r2SCAN on HSE06 geometries run on h-BN, C_B-V_N pair, at the measured lattice, charge -1, spin 1/2, about C1 symmetry, nucleus: B with 3 N at 1.42 to 1.47 Å, 2.42 Å from the atom with the most spin (remark: this charge is never the stable one; in a test radical the isotropic part was over 25% off the all-electron value) finished: isotropic hyperfine parameter a for ¹¹B = 1.48 MHz, A_dip(¹¹B) (A∥ = A_iso + 2A_dip) = 1.61 MHz
DD-PBE0 on HSE06 geometries run on 4H-SiC [No. 186], B_Si-Mg_Si pair, 4H polytype, charge +1, spin 1, on the quasi-cubic site of Si and the quasi-cubic site of Si, about C1 symmetry, nucleus: B with 4 C at 1.62 to 1.82 Å, part of the defect, 3.62 Å from the atom with the most spin finished: isotropic hyperfine parameter a for ¹¹B = -0.58 MHz, A_dip(¹¹B) (A∥ = A_iso + 2A_dip) = 0.12 MHz, ¹¹B quadrupolar coupling constant CQ = 2.04 MHz, ∫(ρ↑ − ρ↓) dV over the atom's Voronoi cell = 0.000 electrons